Simulation summary

r2SCAN+rVV10 gives trisilylamine adsorbed on bare rutile SnO2(110) (intact molecule, surface coverage 0.78 nm^-2) (remark: at best metastable, as a reacted form is lower in r2SCAN+rVV10) a shortest N(adsorbate)-Sn(surface) bond length of 2.27 Å, a shortest Si(adsorbate)-O(surface) bond length of 1.74 Å, a largest change in Si–N bond distance upon adsorption of 0.212 Å and a largest change in Si–H bond distance upon adsorption of 0.044 Å.